DFT results

* tetragonal CaLa2AlN in P4/mmm, #123: r²SCAN+rVV10 nearest neighbours (Ca–N) 2.44 Å, nearest neighbours (La–N) 2.54 Å, nearest neighbours (La–Al) 3.53 Å
* tetragonal CaMgZnGa2 in I-4m2, #119: r²SCAN (remark: metallic, and in good metals electrons carry most of the heat) bulk over shear modulus 1.96, longitudinal sound speed 4.61 km/s, transverse sound speed 2.54 km/s, mean sound speed 2.83 km/s, Debye temperature 308 K, minimum lattice thermal conductivity 0.72 W/(m K)
* tetragonal Na6PoO5 in I4mm, #107: r²SCAN shifted to the HSE06 gap refractive index at 589 nm (across c) 1.99, refractive index at 589 nm (along c) 2.02
* tetragonal NdFe4Al8 in I4/mmm, #139: r²SCAN states at the Fermi level 0.53 per eV per atom
* rhombohedral Rb6PbF12 in R-3, #148: r²SCAN calculated band gap 0.00 eV
* monoclinic C5H4N2O4Zn in P21/c, #14: r²SCAN+rVV10 mean Bader charge (Zn) 1.40 e, mean Bader charge (C) 1.08 e, mean Bader charge (O) -1.26 e, mean Bader charge (N) -1.35 e, mean Bader charge (H) 0.23 e
* Ti2MoFe in Pmma: r²SCAN resistivity times mean free path along worst axis 47.3 ×10⁻¹⁶ Ω m²
* tetragonal Sc4TiAs5 in I4/m, #87: r²SCAN shear modulus 64.3 GPa, Young's modulus 158 GPa, Poisson ratio 0.23, density 5.06 g/cm³, hydrostatic bulk modulus 97.9 GPa, universal anisotropy index 0.46
* orthorhombic Na5AuO2(CO3) in Pmm2, #25: r²SCAN r2SCAN gap without the coupling 2.14 eV
* UScPt6 in P4/mmm: r²SCAN plasma frequency 2.53 eV, rms Fermi velocity 3.18 ×10⁵ m/s, resistivity times mean free path 28.5 ×10⁻¹⁶ Ω m², lowest plasma frequency 2.50 eV, highest plasma frequency 2.58 eV, resistivity times mean free path along best axis 27.9 ×10⁻¹⁶ Ω m²
* monoclinic FrH2 in C2/m, #12: r²SCAN+rVV10 electrons per atom (filled shells, H 1s) 1.3, band centre from the valence band top (filled shells, H 1s) -2.99 eV
* KYGe2Cl8 in P-1: r²SCAN+rVV10 electrons per atom (filled shells, K 3p) 6.0, band centre from the valence band top (filled shells, K 3p) -11.79 eV, electrons per atom (filled shells, Y 4d) 1.6, electrons per atom (filled shells, Ge 4s) 1.9, band centre from the valence band top (filled shells, Ge 4s) -5.16 eV, electrons per atom (filled shells, Ge 4p) 1.5